- Ir(C2H4)2Cp adsorbed on Ir(211) precovered with 1.6 (Cp) per nm², 1.82 nm² cell: rev-vdW-DF2 shortest bond from adsorbate Ir to surface Ir 2.62 angstrom, nearest-neighbour C_ads–Ir_surf distance 2.13 angstrom, longest iridium-carbon bond length in the adsorbate 2.17 angstrom, r_max(C–C), adsorbate-internal bonds 1.52 angstrom
- MgO (Fm-3m), F–Al defect pair (FO–AlMg), charge 0, atom: F with 5 Mg at 1.81 to 2.36 Å, part of the defect: r²SCAN ΔSCF (remark: such values missed their lab check, which had only other elements) F 1s XPS chemical shift vs. F on the O site (q = +1) -2.40 eV, F 1s initial-state CLS vs. F_O (q = +1) -2.28 eV, final-state contribution to the F 1s core-level shift relative to F on the O site in charge state +1 -0.12 eV
- gas-phase dissociative ionization e⁻ + SiCl2(NEt2) → SiCl2 + NEt2⁺ (rearranged) + 2 e⁻: CCSD(T)//ωB97X-D3(BJ) (remark: not checked against measurements) thermodynamic energy threshold E_thr at 0 K 7.40 eV
- zinc-blende SiGe (F-43m), Mn on Si's site, an ordered alloy, charge +1, spin 1, about Td symmetry, nucleus: Ge with 4 Si at 2.40 to 2.41 Å, 6.07 Å from the atom with the most spin, mean of 12 alike: HSE06 (remark: may be spin-contaminated) net unpaired spin inside the atomic Voronoi polyhedron -0.025 electrons, site-projected net spin of s character (PAW sphere) -0.001 electrons, atomic p spin population ρp (PAW sphere) -0.017 electrons, d contribution to the site's PAW-sphere spin magnetisation -0.001 electrons
- gallium zinc oxide (amorphous, 5 Ga per 1 Zn), O atom (bonded to 3 Ga; 2.90 Å from the defect) at interstitial H (charge -1; as H on metal; nearest metals Ga at 1.5 Å, Zn at 2.0 Å, Ga at 3.0 Å, Ga at 3.3 Å and Ga at 3.3 Å): HSE06 on r²SCAN geometries (remark: such values missed their lab check; a learned potential made the glass; usually not the lowest form at this charge; includes a lasting rearrangement of the glass) ¹⁷O quadrupolar coupling constant C_Q 6.51 MHz
- amorphous Ga-Zn oxide (Ga:Zn = 2:1), Ga atom (neighbours O at 1.86, 1.88, 1.92, 2.01, 2.12 and 2.17 Å; nearest metal Ga at 2.93 Å; 3.55 Å from the defect) at interstitial H (charge +1; as a hydroxyl; nearest metals Ga at 2.4 Å, Ga at 2.5 Å, Zn at 2.5 Å, Ga at 2.6 Å and Ga at 3.4 Å): HSE06 ΔSCF on r²SCAN geometries (remark: not checked against measurements; a learned potential made the glass; includes a lasting rearrangement of the glass; without the cell's charged background, about 0.2 eV higher per unit of positive charge) XPS chemical shift ΔEb of the Ga 2p level relative to its mean in the defect-free film -0.54 eV
- monoclinic ZrO2, interstitial Sb (Sb_i) diffusion, path: the lowest for long-range travel within one plane, charge -1: PBEsol (remark: not checked against measurements) Em 1.60 eV
- [La(H3SiO4)(OH)(H2O)6]+ in water, square antiprismatic, singlet, ligand bound by 1 O, protonated at O ×3; ligand, in any protonation state: silicate: B3LYP-D4/C-PCM with no outer waters interatomic distance from La to the ligand's O donor atom 2.407 angstrom, La–O(hydroxide) bond distance 2.486 angstrom, d_min(La–OH2) 2.660 angstrom, largest La–Ow bond distance 2.782 angstrom
- missing O atom near the interface of amorphous La2O3 with amorphous SiO2, within a-SiO2, 4.6 Å beyond interface 2, first shell of 2 Si: r2SCAN (remark: one site in one model; the defect moves or rebonds away from this site; not converged with the cell's size; an unsure charge correction; the same calculation in HSE06 missed its lab check) Fermi level above the amorphous La2O3 VBM at which charge states +2 and 0 have equal formation energy 2.76 eV
- a-Al2O3 with Ru(0001) top and bottom electrodes, Ru atom (bonded to 9 Ru at 2.55 to 2.76 Å; in the electrode's outer plane) in a stack: PBEsol ΔSCF on r²SCAN geometries (remark: atoms' shifts narrowly missed their lab check; one small model of the interface; the stack has a lower, rebuilt form) ΔBE (Ru 3d, Fermi-referenced solid minus vacuum-referenced RuO4 gas) -14.98 eV, shift in Ru 3d binding energy from its average over the electrode's interior ruthenium atoms -0.40 eV, initial-state (IS) term of the Ru 3d core-level shift (CLS) with the mean line inside the electrode set to zero -0.29 eV, Ru 3d ΔBE (screening contribution, vs. electrode-interior average) -0.11 eV
- amorphous In-Ga-Zn-O (In:Ga:Zn = 1:3:2), interstitial H (charge 0; as H on metal; nearest metals Zn at 1.8 Å, Ga at 1.9 Å, Ga at 2.8 Å, Ga at 2.8 Å and Zn at 3.1 Å): HSE06 (remark: not checked against measurements; a learned potential made the glass) energy relative to the mean of the two neighbouring charge states, positive if this form is never stable, counting only the hydride at -1 2.44 eV
- solid Sn(C16H36N3O)2 (C16H36N3O has SMILES CC(C)(C)NCC([O-])(CNC(C)(C)C)CNC(C)(C)C), molecular crystal in the P21/c structure, primitive cell of 4 formula units: r²SCAN-D4//rev-vdW-DF2 (remark: the same calculation in rev-vdW-DF2 missed its lab check on differences between like compounds) static sublimation energy without vibrational contributions 148.6 kJ/mol, sublimation enthalpy at 298 K from the static energy with a −2RT correction 143.6 kJ/mol, D4 term of the sublimation energy excluding zero-point and thermal effects 110.0 kJ/mol
- MgZnSe2 (P-4m2), Pd on Zn's site, an ordered alloy: HSE06 (remark: less sure for a partly filled d or f shell; a charge may not be stable; the host's gap may be too narrow) trap level Et − Ev (−/2−) 2.90 eV, trap depth Ec − Et (−/2−) 0.05 eV
- bare Ag(111) surface, ordered monolayer of the phosphonic acid C11H25O4P (R-PO(OH)2 → RPO3H* + ½ H2, R = 11-hydroxyundecyl), coverage 4.63 molecules nm⁻², 1 per surface cell: BEEF-vdW on rev-vdW-DF2 geometries (remark: not checked against measurements) ΔE_rxn per molecule (vs uncoated surface + gas, negative if favourable) -1.32 eV, WF of the uncoated surface 4.65 eV
- an O vacancy with 2 N in place of 2 O beside it near the interface of amorphous Al2O3 on bixbyite In2O3(001), 0.0 Å into the bixbyite In2O3 from interface 1: HISS (remark: one site in one model; shallow levels aren't counted; involves a charge at which two N have bonded as N2 or its anion; includes a wider rearrangement of the stack; a charge that is stable in HSE06 wasn't tried in r2SCAN) lowest-energy charge state when the Fermi level lies at the valence band edge of bixbyite In2O3 6 e
- bare InP(110), band of the rock of CH3 bonded to N (the higher in wavenumber of 2 such; one mode per cell) at the reacting site after the step SiMe3(NMe2) → SiMe3* + NMe2*, 1.5 nm² cell: PBEsol (remark: not checked against measurements; the product may have lower forms) infrared intensity per cell for polarization perpendicular to the surface 1.2 km/mol